MgZnO2 (010) (Pmc2_1, no. 26), ZnO-terminated, with MgO beneath, from the bulk band edges | DFT-r2SCAN | electron affinity (EA): 3.99 eV
diamond cubic Si, nitrogen-vacancy complex | DFT-r2SCAN | E(d = 3.85 Å) − E(nearest pair) for q = +1 (lowest found): 1.76 eV | E(d = 4.52 Å) − E(nearest pair) for q = +1 (lowest found): 1.77 eV | E(d = 5.45 Å) − E(nearest pair) for q = +1 (lowest found): 2.09 eV
perovskite BaZrS3 (001), terminated by 2 S, with S beneath | r²SCAN+rVV10 | offset of occupied surface levels above the VB edge: 0.32 eV | directionally averaged tensile surface stress: 0.6 N/m
HfGe2 (Cmcm), (001) surface, ending in HfGe2 over HfGe2 | DFT-r2SCAN | directionally averaged tensile surface stress: 2.2 N/m
MgBeS2 (I-42d), (101) surface, ending in half a plane of S over Mg, from the bulk band edges | DFT-HSE06 | electron affinity (EA): 2.79 eV
Ni2Ge (10-10) (P6_3/mmc, no. 194), NiGe-terminated, with 2 Ni beneath | DFT-r2SCAN | directionally averaged tensile surface stress: 5.1 N/m
Sr3ScCrO6 (R-3c), neutral Sr vacancy, Sr-rich | r²SCAN+U | formation enthalpy: 7.05 eV
LiNbxTa1−xO3 (x = 0.5) (R3c, no. 161), random alloy | DFT-r2SCAN | atomic volume: 10.5 Å3/atom
SrSeO3 (P2_1/m, no. 11), missing oxygen atom, 2e (0.83, 0.25, 0.89) | r²SCAN with HSE06 band edges (remark: further charges may be stable) | number of unpaired electrons in the +2 charge state: 0.00 | number of unpaired electrons in the +1 charge state: 1 | number of unpaired electrons in the 0 charge state: 0.00
Nb4RhIr3 (001) (Pmmm, no. 47), NbRh-terminated, with NbIr beneath | DFT-r2SCAN | work function φ: 4.33 eV
Li4SrP2 (R-3m), V on Li's site, site 6c at 0 0 0.14 | r²SCAN with HSE06 band edges | 300 K emission peak width (FWHM) for capture of a CBM electron by the +2 charge state: 0.36 eV
Sc5Se6 (C2/m, no. 12) | DFT-r2SCAN | Sc–Se nearest-neighbor distance: 2.69 Å